First-principles data

Y$_{4}$Zn$_{4}$AlPb in P4/m, no. 83, (100) plane strained biaxially by -0.8% by HSE06 => cell volume per atom 22.5 Å³/atom
Zr$_{4}$CrFe$_{3}$ in P4/mmm, no. 123 by PET-OMat-S (machine-learned potential) (remark: without LO-TO splitting) => highest Γ-point phonon frequency 256 cm^-1
MgMn$_{3}$SSe$_{3}$ in P3m1, no. 156, same cell size and shape as MgZn$_{3}$SSe$_{3}$ by WC => near-Fermi-level density of states (DOS, window half-width ≈ 0.2 eV) 0.438 states/eV per atom, spin polarization ratio near the Fermi energy -48.39 %, largest local spin magnetic moment μ$_{spin}$ 4.133 μ_B
Ca$_{3}$As$_{2}$ in P6$_{3}$/mmc, no. 194 by PBEsol => calculated band gap 1.29 eV